Calculated properties

the gas-phase reaction SiH2Cl2 + (CH3)3CNH2 → SiH2ClNHC(CH3)3 + HCl was studied in ωB97X-D3(BJ), where its d(Si-Cl) for the reacting bond of reactant 1 equals 2.04 Å, its Mayer bond order in reactant 1 of the Si–Cl bond involved in the reaction equals 1.18, its q(Si) (Hirshfeld, reactant 1) equals 0.35 e, its R_H–N (reacting bond in reactant 2) equals 1.02 Å and its Mayer bond order of the second reactant's reacting hydrogen–nitrogen bond equals 0.99.
the reactant complex of the gas-phase reaction HfCpCl3 + Si(NH2)4 → Hf(NH2)CpCl2 + SiCl(NH2)3 (singlet; second reactant: a molecular model of an amino group; surface modeled: silicon nitride) was studied in ωB97X-D3(BJ), where its distance between the Si and Cl atoms that become bonded in the reaction equals 3.34 Å and its Mayer bond order of the Si–Cl bond formed in the reaction equals 0.05.
Within ωB97X-D3(BJ), the reactant complex of the gas-phase silylation Ta(CH3)3Cl2 + Si2H6 → Ta(SiH3)(CH3)3Cl + SiH3Cl (singlet) is found to have a distance between the Si and Cl atoms that become bonded in the reaction of 3.62 Å and a Mayer bond order of the Si–Cl bond formed in the reaction of 0.00.
Within ωB97X-D3(BJ), gaseous SiCl2(NEtMe) (name: dichloro(ethylmethylamido)silicon) is found to have a Si–Cl distance (center to ligand) of 2.065 Å, a silicon–nitrogen distance of 1.704 Å, an angle between two Si–Cl bonds of 109 deg, a smallest chlorine–silicon–nitrogen angle of 108 deg and a widest Cl–Si–N angle of 109 deg.
Within ωB97X-D3(BJ), the transition state of the gas-phase ligand exchange SiH2Cl2 + AlH3 → SiH3Cl + AlH2Cl (singlet path) is found to have a Si···Cl separation in the bond undergoing cleavage of 2.40 Å, a Mayer bond order for the Si-Cl bond being cleaved of 0.58, an Al···H separation in the bond undergoing cleavage of 1.70 Å, a Mayer bond order for the Al-H bond being cleaved of 0.40, a forming Si–H bond length of 1.65 Å and a Mayer bond order of the forming Si-H bond of 0.52.
Within B3LYP-D4/C-PCM, the second transition state in the aqueous cleavage of the Si-Cl bond of SiCl2(OH)-Cl by OH⁻ (3 further explicit waters, etchant at 1 mol/L, associative path; at this point: Si-Cl breaks and 3 H transfers) is found to have a Si–Cl(leaving group) distance of 2.691 Å and a magnitude of the unstable-mode frequency of 140 1/cm.
the second transition state in the aqueous cleavage of the Si-Cl bond of Si(OSiH3)3-Cl (a cluster model of SiO2 with leftover Cl) by HF2⁻ (3 further explicit waters, etchant at 1 mol/L, associative path; at this point: Si-Cl breaks) was studied in B3LYP-D4/C-PCM, where its Si–Cl(leaving group) distance equals 2.689 Å and its magnitude of the unstable-mode frequency equals 86 1/cm.
the gas-phase protonolysis TS for SiHCl3 + HN(CH3)2 → SiHCl2N(CH3)2 + HCl (on the singlet potential energy surface) was studied in ωB97X-D3(BJ), where its Si···Cl separation in the bond undergoing cleavage equals 3.12 Å, its Mayer bond order for the Si-Cl bond being cleaved equals 0.18, its H···N separation in the bond undergoing cleavage equals 1.14 Å, its Mayer bond order for the H-N bond being cleaved equals 0.61, its forming Si–N bond length equals 1.81 Å and its Mayer bond order of the forming Si-N bond equals 0.91.
Within ωB97X-D3(BJ), the gas-phase ligand exchange GeCl4 + SiH(CH3)3 → GeHCl3 + SiCl(CH3)3 is found to have a distance between the newly bonded Si and Cl atoms in the second product of 2.08 Å, a MBO(Si–Cl) for the new bond in the second product of 1.09 and a Hirshfeld partial charge q(Si) in the second product of 0.39 e.
the activated complex through which TaCl5 and SiH2I2 exchange ligands in the gas phase to form TaCl4I and SiH2ClI (on the singlet potential energy surface) was studied in ωB97X-D3(BJ), where its forming Si–Cl bond length equals 2.30 Å and its Mayer bond order of the forming Si-Cl bond equals 0.69.
gaseous SiCl2(OH)2 was studied in PBE0-D3(BJ), where its Si-Cl internuclear separation (center-ligand) equals 2.042 Å, its Si-O internuclear separation (center-ligand) equals 1.614 Å, its central Si atomic charge from intrinsic atomic orbitals equals 1.52 e and its Q_Bader of the central Si equals 3.14 e.
the transition state of the gas-phase ligand exchange SiCl(CH3)3 + SiH3N(CH3)2 → Si(CH3)3(N(CH3)2) + SiH3Cl (on the singlet potential energy surface) was studied in ωB97X-D3(BJ), where its Si···Cl separation in the bond undergoing cleavage equals 2.36 Å, its Mayer bond order for the Si-Cl bond being cleaved equals 0.66, its Si···N separation in the bond undergoing cleavage equals 1.84 Å, its Mayer bond order for the Si-N bond being cleaved equals 0.79, its forming Si–N bond length equals 2.11 Å and its Mayer bond order of the forming Si-N bond equals 0.55.
the gas-phase ligand exchange SiHCl3 + Al(N(CH3)2)3 → SiHCl2N(CH3)2 + Al(N(CH3)2)2Cl was studied in ωB97X-D3(BJ), where its d(Si-Cl) for the reacting bond of reactant 1 equals 2.03 Å, its Mayer bond order in reactant 1 of the Si–Cl bond involved in the reaction equals 1.22, its q(Si) (Hirshfeld, reactant 1) equals 0.35 e, its R_Al–N (reacting bond in reactant 2) equals 1.78 Å, its Mayer bond order of the second reactant's reacting aluminum–nitrogen bond equals 1.11 and its Hirshfeld charge of the aluminum atom in the second reactant equals 0.58 e.
Within ωB97X-D3(BJ), TS(Co(CH2CHCH2)(CO)2 + SiH2Cl2 → Co(CH2CHCH2)(SiH2Cl)Cl(CO)2, gas-phase oxidative addition) (on the singlet potential energy surface) is found to have a Si···Cl separation in the bond undergoing cleavage of 2.15 Å, a Mayer bond order for the Si-Cl bond being cleaved of 0.87, a forming Co–Si bond length of 2.59 Å, a Mayer bond order of the forming Co-Si bond of 0.37, a forming Co–Cl bond length of 2.31 Å and a Mayer bond order of the forming Co-Cl bond of 0.47.
the transition state of the gas-phase ligand exchange SiHCl3 + Al(N(CH3)2)3 → SiHCl2N(CH3)2 + Al(N(CH3)2)2Cl (on the singlet potential energy surface) was studied in ωB97X-D3(BJ), where its Si···Cl separation in the bond undergoing cleavage equals 2.07 Å, its Mayer bond order for the Si-Cl bond being cleaved equals 1.05, its Al···N separation in the bond undergoing cleavage equals 1.82 Å, its Mayer bond order for the Al-N bond being cleaved equals 0.93, its forming Si–N bond length equals 2.85 Å and its Mayer bond order of the forming Si-N bond equals 0.13.
Within B3LYP-D4/C-PCM, the first transition state in the aqueous cleavage of the Si-Cl bond of SiCl(OH)2-Cl by acid hydrolysis with H3O⁺ (3 further explicit waters, etchant at 1 mol/L, associative path; at this point: Si-O forms) is found to have a Si–Cl(leaving group) distance of 2.072 Å, a magnitude of the unstable-mode frequency of 162 1/cm, a forming Si–O bond distance of 2.291 Å and a ∠(forming bond, bond to LG) of 83 deg.